Calculations on Sr3In2Ge4 (space group C2/m) with DFT (r2SCAN) yield a volume of 26.8 Å³/atom. With r²SCAN+rVV10, we obtain for InPS4 (space group P-1) a distance to the next valence band of 0.04 eV. Calculations on C19H12INO (space group No. 4) with DFT (r2SCAN) yield a r2SCAN gap without the coupling of 2.72 eV. Calculations on NbRuTa2 (space group No. 225) with DFT (r2SCAN) yield a mean Bader charge (Ta) of 0.68 e, a mean Bader charge (Nb) of 0.11 e and a mean Bader charge (Ru) of -1.48 e.